{"compound": "NiMgGe", "space_group": "Pnma", "method": "RPBE", "remark": "not checked against measurements", "squared Drude plasma energy (along a) [eV²]": 12.0, "squared Drude plasma energy (along b) [eV²]": 28.5, "squared Drude plasma energy (along c) [eV²]": 18.1}
{"compound": "L10 InMg", "method": "r²SCAN", "remark": "not checked against measurements", "squared Drude plasma energy (along a) [eV²]": 97.6, "squared Drude plasma energy (along c) [eV²]": 83.7}
{"compound": "Co2YSi2", "space_group": "I4/mmm", "method": "PBEsol", "remark": "not checked against measurements", "squared Drude plasma energy (along a) [eV²]": 12.0, "squared Drude plasma energy (along c) [eV²]": 23.3}
{"compound": "LiRhAl2", "space_group": "Fm-3m", "method": "RPBE", "remark": "not checked against measurements", "squared Drude plasma energy [eV²]": 49.3}
{"compound": "Cu2ScSi2", "space_group": "I4/mmm", "method": "RPBE", "remark": "not checked against measurements", "squared Drude plasma energy (along a) [eV²]": 19.9, "squared Drude plasma energy (along c) [eV²]": 15.4}
{"compound": "IrZr", "space_group": "Cmcm", "method": "r²SCAN", "remark": "not checked against measurements", "squared Drude plasma energy (along a) [eV²]": 34.2, "squared Drude plasma energy (along b) [eV²]": 5.80, "squared Drude plasma energy (along c) [eV²]": 14.6}
{"compound": "LiPd2Sn", "space_group": "Fm-3m", "method": "r²SCAN with spin–orbit coupling", "remark": "not checked against measurements; the lattice has imaginary phonons at 295 K in one or more functionals", "squared Drude plasma energy [eV²]": 57.4}
{"compound": "B19 IrMo", "space_group": "Pmma", "method": "r²SCAN", "remark": "not checked against measurements", "squared Drude plasma energy (along a) [eV²]": 50.6, "squared Drude plasma energy (along b) [eV²]": 52.6, "squared Drude plasma energy (along c) [eV²]": 43.2}
{"compound": "Rh3Nb", "space_group": "P6_3/mmc", "method": "r²SCAN", "remark": "not checked against measurements", "squared Drude plasma energy (along a) [eV²]": 27.8, "squared Drude plasma energy (along c) [eV²]": 31.9}
{"compound": "Ti2SnC MAX phase", "space_group": "P63/mmc", "method": "r²SCAN", "remark": "not checked against measurements", "squared Drude plasma energy (along a) [eV²]": 26.8, "squared Drude plasma energy (along c) [eV²]": 10.7}
{"compound": "ditantalum silicide (Ta2Si)", "space_group": "I4/mcm", "method": "RPBE", "remark": "not checked against measurements", "squared Drude plasma energy (along a) [eV²]": 10.1, "squared Drude plasma energy (along c) [eV²]": 15.2}
{"compound": "L12 Ir3Zr", "space_group": "Pm-3m", "method": "r²SCAN with spin–orbit coupling", "remark": "not checked against measurements", "squared Drude plasma energy [eV²]": 31.5}